[PBEsol] BeCd3STe3 [R3m] (remark: without LO-TO splitting): ω_max(Γ) = 463 1/cm